Computed values

Calculations on the orthorhombic TiNiSi (210) surface (Pnma) (no spin) with r²SCAN yield a surface energy σ of 2.25 J/m2.
With r²SCAN, we obtain for the Co3Rh (311) surface (Fm-3m) a surface energy σ of 2.48 J/m2.
With r²SCAN+U, we obtain for a (101) slab of BiMnO(BO3) (Pnma) a surface energy σ of 0.48 J/m2.
With r²SCAN, we obtain for the MnGa (001) surface (Pmma) a surface energy σ of 1.15 J/m2.
With r²SCAN+rVV10, we obtain for the (101) surface of NaAuNb4Br4F24 (P-1) (remark: perhaps lowered by a distortion) a surface energy σ of 0.28 J/m2.
Calculations on the ScPtAl (103) surface (I4mm) with r²SCAN yield a surface energy σ of 1.33 J/m2.
Calculations on the NaTlBr4 (011) surface (P212121) with r²SCAN+rVV10 (remark: perhaps lowered by a distortion) yield a surface energy σ of 0.20 J/m2.
With r²SCAN, we obtain for the MnAl4N5 (121) surface (I-4) a surface energy σ of 2.12 J/m2.
With PBEsol, we obtain for the ZrTaCo2 (21-1) surface (P21/m) (no spin) a surface energy σ of 2.25 J/m2.
Calculations on the PaSc3OsPt3Sb4 (11-20) surface (R3m) with r²SCAN yield a surface energy σ of 1.52 J/m2.
With r²SCAN, we obtain for the CaNi2 (11-22) surface (P6/mmm) (no spin) a surface energy σ of 1.29 J/m2.
With r²SCAN+rVV10, we obtain for the Ca2SnS4 (010) surface (Cmmm) a surface energy σ of 0.53 J/m2.
Calculations on a (102) slab of Th2Se3 (thorium sesquiselenide) (Pnma) with r²SCAN yield a surface energy σ of 0.79 J/m2.
With r²SCAN, we obtain for the Y3BO3N2 (21-30) surface (P-6m2) (remark: may be polar) a surface energy σ of 1.15 J/m2.
Calculations on the (101) surface of Fe2Ni (I4/mmm) with r²SCAN yield a surface energy σ of 2.57 J/m2.
With r²SCAN, we obtain for the (110) surface of Fe2TaAl (Cm) a surface energy σ of 2.48 J/m2.
With PBEsol, we obtain for the (130) surface of TiFeAl (Cmcm) a surface energy σ of 2.25 J/m2.
Calculations on the VSe5 (021) surface (Cmcm) with r²SCAN+rVV10 yield a surface energy σ of 0.29 J/m2.
With r²SCAN, we obtain for the Mn3Pd (221) surface (Pm-3n) a surface energy σ of 1.66 J/m2.
Calculations on the U2IrZn3 (0001) surface (P63/mmc) with r²SCAN yield a surface energy σ of 1.55 J/m2.
With r²SCAN, we obtain for the V12Cu3Ga4AlN4 (02-21) surface (R3) a surface energy σ of 2.54 J/m2.
With r²SCAN+rVV10, we obtain for the Nb4Mn8AlSn3 (110) surface (Pm-3m) a surface energy σ of 1.78 J/m2.
With r²SCAN+rVV10, we obtain for the Zn2ScAlS5 (0001) surface (R3m) (remark: may be polar) a surface energy σ of 0.67 J/m2.
With r²SCAN+rVV10, we obtain for the BaMgTe2 (102) surface (Pnma) a surface energy σ of 0.58 J/m2.
Calculations on the SmMoMnGe2 (001) surface (P4/nmm) with r²SCAN yield a surface energy σ of 1.35 J/m2.
With r²SCAN, we obtain for the Zr10CoPd10Pb9Bi (100) surface (Pmm2) a surface energy σ of 1.43 J/m2.
Calculations on the (110) surface of Fr2PtSb2 (Cmcm) with r²SCAN yield a surface energy σ of 0.16 J/m2.
With r²SCAN, we obtain for the Ag2CrCO2F6 (1-11) surface (P-1) a surface energy σ of 0.14 J/m2.
Calculations on the (011) surface of Ti2O3 (Immm) with r²SCAN yield a surface energy σ of 1.15 J/m2.
With r²SCAN, we obtain for the skutterudite cobalt triarsenide (310) surface (no spin) (remark: may be polar) a surface energy σ of 1.36 J/m2.
With r²SCAN, we obtain for a (102) slab of CoSi (cobalt monosilicide) (P21/c) (no spin) a surface energy σ of 2.09 J/m2.
With r²SCAN, we obtain for the Na2Mn2GaTe5 (110) surface (C2) a surface energy σ of 0.28 J/m2.